First-principles data

r2SCAN predicts that PrMo2Si2C in P4/mmm has an elastic constant (C11) of 395 GPa, an elastic constant (C12) of 92.7 GPa, an elastic constant (C13) of 87.1 GPa, an elastic constant (C33) of 298 GPa, an elastic constant (C44) of 89.1 GPa and an elastic constant (C66) of 78.0 GPa.